CsTlHgBr4 (space group P2_1/m) / r2SCAN+rVV10 shifted to the HSE06 gap / refractive index in the long-wavelength limit 1.98 / electronic dielectric constant 3.91 / real part of the complex refractive index at 589 nm 2.05 / birefringence in the long-wavelength limit 0.093 / double refraction for 589 nm light 0.104 / Vd 17
Ra2H2Te (space group I4/mmm) / r2SCAN+rVV10 shifted to the HSE06 gap / refractive index in the long-wavelength limit 2.24 / electronic dielectric constant 5.03 / real part of the complex refractive index at 589 nm 2.39 / birefringence in the long-wavelength limit 0.003 / double refraction for 589 nm light 0.030 / direct optical absorption onset E_onset at 1 μm⁻¹ 2.74 eV
VSbF5 (space group C2/c) / r2SCAN+U shifted to the HSE06 gap / refractive index in the long-wavelength limit 1.64 / electronic dielectric constant 2.67 / real part of the complex refractive index at 589 nm 1.71 / birefringence in the long-wavelength limit 0.072 / double refraction for 589 nm light 0.152 / direct optical absorption onset E_onset at 1 μm⁻¹ 2.24 eV
CsCl-type cesium iodide / r2SCAN+rVV10 shifted to the HSE06 gap / refractive index in the long-wavelength limit 1.84 / electronic dielectric constant 3.37 / real part of the complex refractive index at 589 nm 1.88 / Vd 27 / direct optical absorption onset E_onset at 1 μm⁻¹ 5.06 eV / computed absorption threshold measured from the band-gap energy 0.09 eV; vs measured: refractive index = 1.788 (Tl-activated), electronic permittivity = 3.02 (290 K)
Ba2SrSi6O12N2 (space group P-3) / r2SCAN shifted to the HSE06 gap / refractive index in the long-wavelength limit 1.69 / electronic dielectric constant 2.86 / real part of the complex refractive index at 589 nm 1.71 / birefringence in the long-wavelength limit 0.013 / double refraction for 589 nm light 0.013 / Vd 67
RbPbCuS2 (space group P2/c) / r2SCAN+rVV10 shifted to the HSE06 gap / refractive index in the long-wavelength limit 2.49 / electronic dielectric constant 6.20 / real part of the complex refractive index at 589 nm 2.81 / birefringence in the long-wavelength limit 0.330 / double refraction for 589 nm light 0.563 / direct optical absorption onset E_onset at 1 μm⁻¹ 2.39 eV
Cs4NaAg3F12 (space group I4/mmm) / r2SCAN shifted to the HSE06 gap / refractive index in the long-wavelength limit 2.21 / electronic dielectric constant 4.88 / real part of the complex refractive index at 589 nm 3.50 / birefringence in the long-wavelength limit 0.073 / double refraction for 589 nm light 2.251 / direct optical absorption onset E_onset at 1 μm⁻¹ 1.78 eV
LiLuOSe (space group P4/nmm) / r2SCAN shifted to the HSE06 gap / refractive index in the long-wavelength limit 2.29 / electronic dielectric constant 5.23 / real part of the complex refractive index at 589 nm 2.38 / birefringence in the long-wavelength limit 0.109 / double refraction for 589 nm light 0.131 / Vd 20
Cs4RhO5 (space group I4) / r2SCAN shifted to the HSE06 gap / refractive index in the long-wavelength limit 2.09 / electronic dielectric constant 4.39 / real part of the complex refractive index at 589 nm 2.50 / birefringence in the long-wavelength limit 0.275 / double refraction for 589 nm light 0.619 / direct optical absorption onset E_onset at 1 μm⁻¹ 2.16 eV
Cu3CoF8 (space group P1) / r2SCAN+U shifted to the HSE06 gap / refractive index in the long-wavelength limit 1.62 / electronic dielectric constant 2.63 / real part of the complex refractive index at 589 nm 1.69 / birefringence in the long-wavelength limit 0.171 / double refraction for 589 nm light 0.239 / Vd 8.9
ZnGaAlTe4 (space group I-4) / r2SCAN shifted to the HSE06 gap + spin-orbit coupling / refractive index in the long-wavelength limit 2.83 / electronic dielectric constant 8.02 / real part of the complex refractive index at 589 nm 3.22 / birefringence in the long-wavelength limit 0.007 / double refraction for 589 nm light 0.019 / direct optical absorption onset E_onset at 1 μm⁻¹ 2.35 eV
SrGeO3 (space group C2/c) / r2SCAN shifted to the HSE06 gap / refractive index in the long-wavelength limit 1.72 / electronic dielectric constant 2.97 / real part of the complex refractive index at 589 nm 1.75 / birefringence in the long-wavelength limit 0.039 / double refraction for 589 nm light 0.039 / Vd 48
CsPd2F5 (space group Imma) / r2SCAN shifted to the HSE06 gap / refractive index in the long-wavelength limit 1.78 / electronic dielectric constant 3.15 / real part of the complex refractive index at 589 nm 1.85 / birefringence in the long-wavelength limit 0.094 / double refraction for 589 nm light 0.109 / direct optical absorption onset E_onset at 1 μm⁻¹ 2.76 eV
LaZnFeTiO6 (space group Pc) / r2SCAN+U shifted to the HSE06 gap / refractive index in the long-wavelength limit 2.14 / electronic dielectric constant 4.57 / real part of the complex refractive index at 589 nm 2.21 / birefringence in the long-wavelength limit 0.049 / double refraction for 589 nm light 0.053 / Vd 23
SrAgO2 (space group C2/m) / r2SCAN shifted to the HSE06 gap / refractive index in the long-wavelength limit 2.82 / electronic dielectric constant 7.97 / real part of the complex refractive index at 589 nm 2.85 / birefringence in the long-wavelength limit 1.406 / double refraction for 589 nm light 1.723 / direct optical absorption onset E_onset at 1 μm⁻¹ 1.65 eV
C2H6KNO4S2 (space group P2_1/c) / r2SCAN+rVV10 shifted to the HSE06 gap / refractive index in the long-wavelength limit 1.60 / electronic dielectric constant 2.55 / real part of the complex refractive index at 589 nm 1.61 / birefringence in the long-wavelength limit 0.016 / double refraction for 589 nm light 0.017 / Vd 68